Calculated properties

the gas-phase reaction AsH2(SMe) → AsH2 + SMe / ωB97M(2)//PBE0-D3(BJ) (remark: not checked against measurements) / bond dissociation enthalpy at 298 K 243.7 kJ/mol
the gas-phase reaction GeH3(OH) → GeH3 + OH / r2SCAN-D4//PBE0-D3(BJ) (remark: not checked against measurements) / bond dissociation enthalpy at 298 K 399.0 kJ/mol
gas-phase reaction BH3(NH2Me) → BH3 + MeNH2 / r2SCAN-D4//PBE0-D3(BJ) (remark: this method missed its lab check) / bond dissociation enthalpy at 298 K 149.5 kJ/mol
the gas-phase reaction TaCl(OiPr)4 → Ta(OiPr)4 + Cl / r2SCAN-D4//PBE0-D3(BJ) / bond dissociation enthalpy at 298 K 462.0 kJ/mol
gas-phase reaction TiCp(NMe2)3 → TiCp(NMe2)2 + NMe2 / CCSD(T)//PBE0-D3(BJ) (remark: not checked against measurements) / bond dissociation enthalpy at 298 K 296.8 kJ/mol
gas-phase reaction Ni(PF3)2 → Ni(PF3) + PF3 / r2SCAN-D4//PBE0-D3(BJ) (remark: this method missed its lab check) / bond dissociation enthalpy at 298 K 185.2 kJ/mol
gas-phase reaction SiH3(NHiPr) → SiH3 + NHiPr / ωB97M-V//PBE0-D3(BJ) (remark: not checked against measurements) / bond dissociation enthalpy at 298 K 407.3 kJ/mol / Gibbs energy of reaction at 298 K and 1 bar 357 kJ/mol / Gibbs energy of reaction at 500 K and 1 bar 321 kJ/mol / Gibbs energy of reaction at 700 K and 1 bar 286 kJ/mol
gas-phase reaction Ni(hfac)2 → Ni(hfac) + hfac, hfac: hexafluoroacetylacetonato / ωB97M-V//PBE0-D3(BJ) (remark: not checked against measurements; a ground state's spin is unsure) / bond dissociation enthalpy at 298 K 374.0 kJ/mol / Gibbs energy of reaction at 298 K and 1 bar 312 kJ/mol / Gibbs energy of reaction at 500 K and 1 bar 268 kJ/mol / Gibbs energy of reaction at 700 K and 1 bar 223 kJ/mol
gas-phase reaction CrBr3 → CrBr2 + Br / PBE0-D3(BJ) / bond dissociation enthalpy at 298 K 224.5 kJ/mol / reaction entropy at 298 K and 1 bar 132 J/(mol K)
gas-phase reaction MoCl3(OH)2 → MoCl2(OH)2 + Cl / ωB97M-V//PBE0-D3(BJ) / bond dissociation enthalpy at 298 K 230.9 kJ/mol / Gibbs energy of reaction at 298 K and 1 bar 189 kJ/mol / Gibbs energy of reaction at 500 K and 1 bar 161 kJ/mol / Gibbs energy of reaction at 700 K and 1 bar 132 kJ/mol
gas-phase reaction GaH3(OMe2) → GaH3 + Me2O / ωB97M(2)//PBE0-D3(BJ) (remark: this method missed its lab check) / bond dissociation enthalpy at 298 K 66.7 kJ/mol
gas-phase reaction TeCl → Te + Cl / PBE0-D3(BJ) (remark: spin-orbit coupling is treated only roughly) / bond dissociation enthalpy at 298 K 269.4 kJ/mol / reaction entropy at 298 K and 1 bar 95 J/(mol K)